DFT-LDA run on Ni5SnSb (P4/mmm) finished: ΔH_f = -0.18 eV/atom
HSE06 hybrid DFT run on CaYPd₄Ga₂ (P6̄m2) finished: calculated E_g = 0.00 eV
DFT (PBEsol) run on La₂Ru₂Zn (Immm) (remark: without LO-TO splitting) finished: top zone-centre optical mode = 223 cm^-1
SevenNet-0 (machine-learned potential) run on Ag₂ZnO₂ (Ibam) finished: modulus of rigidity (Hill average) = 10.21 GPa, Hill-averaged Young's modulus = 27.29 GPa, ν_VRH = 0.337, longitudinal sound speed in the polycrystalline material = 2.755 km s⁻¹, polycrystalline transverse sound velocity = 1.367 km s⁻¹, elastic Debye temperature θ_D = 171.1 K
r2SCAN meta-GGA run on Hf₃Rh₂Cu (P4/mmm) finished: density ρ = 13.07 g/cm3, average nearest-neighbor distance = 2.804 angstrom, a = 3.264 angstrom, lattice constant c = 9.597 angstrom, Rh-site bond length averaged over the 8 nearest neighbours = 2.811 angstrom
r2SCAN+D4 run on ordered Zn₀.₅Cd₀.₅Te (Pmc2₁) finished: calculated E_g = 1.45 eV
rMS-RPBEl run on LuTi2Ga4 (I4/mmm) finished: mean atomic volume = 17.4 Å³ per atom
PBEsol+D3(BJ) run on Cs₂KRbTe₂ (P4̄m2) finished: harmonic mean of the directional hole effective masses = 1.719 m_e
DFT (PBEsol) run on P3O4Br (P4/mmm) finished: mean atomic volume = 12.0 Å³ per atom
DFT (PBEsol) run on BeAg2GeTe4 (I-42m) finished: DOS near E_F (about ±0.2 eV) = 0.279 states/eV per atom
DFT-LDA run on Ir₂SbAsSe₂ (P2₁), uniaxial strain ∥ [001]: -1.5% finished: calculated direct band gap = 1.373 eV
r2SCAN meta-GGA run on CaPt₂BP (I4mm), fixed CaCo₂BP cell finished: calculated E_g = 0.00 eV